Calculated properties

With r2SCAN+D3(BJ)-ATM, we obtain for C₈H₈O₂Te₂ (#2) (biaxially strained by -1% in the (001) plane) a calculated smallest direct gap of 0.588 eV.

With SevenNet-0 (machine-learned potential), we obtain for the Ni-Ir-Sn compound NiIrSn₈ (#21) a bulk modulus of 61 GPa.

Calculations on Fe3Rh2 (P4/mmm) with PBEsol yield a lowest optical phonon at the zone centre (negative if imaginary) of 74.83 cm⁻¹.

With r2SCAN+rVV10, we obtain for SnReS₄ (tin rhenium sulfide) (#12) (at p = 6 GPa) a magnetic moment of 0.00 μB per atom.